DFT results

## Ac2BiIrO8 (P-1)
r2SCAN meta-GGA results
effective mass of holes in a direction inclined at 3° to [11̄0]: 4.7 m_0
effective mass of holes in a direction inclined at 20° to [101̄]: 27 m_0

## Sc2GaC (P63/mmc)
r2SCAN meta-GGA results
plasma frequency: 3.69 eV
RMS Fermi velocity: 3.79 ×10⁵ m/s
λ × ρ_0: 21.7 ×10⁻¹⁶ Ω m²
min. plasma freq.: 0.67 eV
highest plasma frequency ω_p in any direction: 4.49 eV
ρλ product along the best axis: 15.0 ×10⁻¹⁶ Ω m²

## Ho₃Li₄PmTe₈ (R3̄m, no. 166)
HSE06 hybrid DFT results
remark: 4f levels left out
theoretical energy gap: 1.50 eV

## CSc₃Si (Cmcm, no. 63)
r2SCAN meta-GGA results
volume per atom: 17.3 A^3/atom

## Al₃CoCu₂Hf₂Zr (Amm2, no. 38)
r2SCAN meta-GGA results
plasma frequency: 2.86 eV
RMS Fermi velocity: 2.84 ×10⁵ m/s
λ × ρ_0: 18.3 ×10⁻¹⁶ Ω m²
min. plasma freq.: 2.46 eV
highest plasma frequency ω_p in any direction: 3.51 eV
ρλ product along the best axis: 13.4 ×10⁻¹⁶ Ω m²

## KBiSn2F8 (P2/m)
r2SCAN+rVV10 shifted to the HSE06 gap results
long-wavelength refractive index: 1.81
electronic part of the relative permittivity (ε_el): 3.29
real refractive index (589 nm): 1.86
birefringence Δn at long wavelengths: 0.103
Δn at 589 nm: 0.137
Abbe coefficient: 22

## Mn2Ga2Ge (C2/m)
r2SCAN meta-GGA results
net magnetization: 0.00 Bohr magnetons per atom

## C₉H₇NS (P2₁2₁2₁, no. 19)
r2SCAN+rVV10 results
nitrogen electric field gradient (V_zz): -9.27 ×10²¹ V/m²
electric field gradient asymmetry η at the nitrogen nucleus: 0.22
absolute value of the nuclear quadrupole coupling constant of nitrogen: 4.58 MHz
highest NQR transition frequency for N: 3.68 MHz
sulfur electric field gradient (V_zz): 15.8 ×10²¹ V/m²
electric field gradient asymmetry η at the sulfur nucleus: 0.45

## As₂La₂O₂PdRh (P4̄m2, no. 115)
r2SCAN meta-GGA results
ħω_p (intraband, unscreened): 3.72 eV
minimum unscreened plasma energy over polarizations: 0.39 eV
lowest bulk plasmon energy: 1.59 eV
width of the transparency window above the plasmon: 0.16 eV
solar energy absorption of an opaque layer: 58 %
luminous transmittance T_lum for a 10 nm thin film: 47 %

## As₂NaPb₂Rb (P3m1, no. 156)
r2SCAN+rVV10 results
energy separation ΔE to the next valence band: 0.64 eV

## NbO₃₃Ta₁₂ (C2, no. 5)
r2SCAN meta-GGA results
total spin magnetization with SOC: 0.99 μB per formula unit

## Tl3UF7 (Cm)
r2SCAN+U shifted to the HSE06 gap results
direct absorption onset at α = 1 μm⁻¹: 4.48 eV
theoretical absorption onset energy minus bandgap: 1.21 eV
direct absorption onset at α = 10 μm⁻¹: 6.00 eV
α at 589 nm (direct transitions only): 0.00 per μm
ideal solar cell efficiency for a 0.5 μm thick absorber with direct absorption only: 0.3 %

## Mo₃Si₃W₂ (Ibam, no. 72)
r2SCAN meta-GGA results
shear modulus G: 135 GPa
Young's modulus (Y): 347 GPa
Poisson's ratio ν: 0.29
density ρ: 10.8 g/cm³
K: 269 GPa
universal anisotropy index A^U: 0.08

## CaNi₂Sb₂ (P4/nmm, no. 129)
r2SCAN meta-GGA results
interband part of Im ε(ω) at a photon energy of 0.5 eV: 64
interband part of Im ε(ω) at a photon energy of 0.75 eV: 38
interband part of Im ε(ω) at a photon energy of 1 eV: 24
interband part of Im ε(ω) at a photon energy of 1.25 eV: 17
interband part of Im ε(ω) at a photon energy of 1.5 eV: 11
interband part of Im ε(ω) at a photon energy of 2 eV: 8.3

## AgPdAuF6 (P42nm)
r2SCAN shifted to the HSE06 gap results
ordinary refractive index at 589 nm: 2.01
c-axis refractive index at 589 nm: 3.17

## Cl₄Cs₂O₂Pu (C2/m, no. 12)
r2SCAN+U results
avg. Bader charge (Cs): 0.89 e
avg. Bader charge (Pu): 2.61 e
avg. Bader charge (O): -0.78 e
avg. Bader charge (Cl): -0.71 e